crystal  space group  case  functional  remark  electron work function [eV]
orthorhombic CaLaNiCu  Amm2  (110) facet, 5.7 Å thin film  optPBE-vdW  -  2.73
tetragonal Ti₅Rh₄Pt  P4/mmm  (110) facet, 4.1 Å thin film  r2SCAN+SOC  -  4.19
V2W5  -  (001) film, about 14 Å thick ({310} on the underlying cubic axes)  PBEsol  -  4.01
TaSSe  -  neutral S vacancy in a sheet, 36-atom cell  r2SCAN  doubtful  5.57
tetragonal TaNb₂Mo₃  P4/mmm  (101) facet, 12.1 Å thin film  v2-sregTM  -  3.82
tetragonal Ta₃Ge₂  P4/mbm  (100) facet, 6.8 Å thin film  r2SCAN  -  4.49
tetragonal Sc₄AsSe₃  I4/mmm  (100) facet, 5.4 Å thin film  vdW-DF2  -  3.72
NaCl-type americium monophosphide  -  (110) facet, 11.9 Å thin film  HSE06  -  3.29